First-principles data

Crystal  Case  Method  Remark  Result
hydroxylated monoclinic HfO2(-111), with 2.3 terminal OH, 2.3 bridging OH and 2.3 H2O per nm²  surface O atom (bonded to 3 Hf, and to Mg of the adsorbate; 1.8 Å below the adsorbate-free surface's top heavy atom) beside the adsorbed product of the step O-H* + MgCp2 → O-Mg(C5H5)* + CpH, coverage 0.76 per nm²  HSE06 ΔSCF on r2SCAN+rVV10 geometries  its lab check passed, but had no case like this; the product may have lower forms  BE(O 1s) relative to E_vac of the surface prior to adsorption (single-line experimental calibration) 534.62 eV; O 1s binding energy shift relative to the substrate peak -0.11 eV
hydroxylated α-Al2O3 (0001) facet with bridge-bonded OH at a surface concentration of 15.3/nm²  O atom (in C5O5W; bonded to C; 5.6 Å above the adsorbate-free surface's top heavy atom) of the adsorbed product of the step W(CO)6 → W(CO)5* + CO, adsorbate coverage of 0.73 per nm²  r2SCAN ΔSCF on r2SCAN+rVV10 geometries  its lab check passed, but had no case like this; the product may have lower forms  BE(O 1s) relative to E_vac of the surface prior to adsorption (single-line experimental calibration) 536.89 eV; O 1s binding energy shift relative to the substrate peak 2.64 eV; O 1s BE shift from the substrate line (initial-state part only) 2.79 eV; final-state term of ΔEB(O 1s) relative to the substrate peak -0.15 eV
α-cristobalite SiO2(101) surface with 4.9 F atoms per nm²  surface O atom (bonded to 2 Si, and to Al of the adsorbate; 1.3 Å below the adsorbate-free surface's top heavy atom) beside intact adsorbed AlMe2(OiPr), adsorbate coverage of 0.61 per nm²  HSE06 ΔSCF on r2SCAN+rVV10 geometries  its lab check passed, but had no case like this  BE(O 1s) relative to E_vac of the surface prior to adsorption (single-line experimental calibration) 538.91 eV; O 1s binding energy shift relative to the substrate peak -0.06 eV
hydroxylated wurtzite ZnO(0001) (5.6 bridging OH/nm²)  O atom (bonded to C; 4.7 Å above the adsorbate-free surface's top heavy atom) of intact adsorbed Mo(CO)6, adsorbate coverage of 0.92 per nm²  PBEsol ΔSCF on r2SCAN+rVV10 geometries  its lab check passed, but had no case like this; the slab has an unscreened polarization field; the slab's own field lowers the top's lines by roughly 0.2 eV against the substrate's; a bond of the surface opens  BE(O 1s) relative to E_vac of the surface prior to adsorption (single-line experimental calibration) 535.81 eV; O 1s binding energy shift relative to the substrate peak 2.29 eV